Computed values

Pd3Pt5B4 (Cm) / WC / density of states within about 0.4 eV of the Fermi level 0.273 states/eV per atom
Au2CaGeS4 (I222, #23) / r2SCAN / hole mass (harmonic mean over directions) 0.593 m_e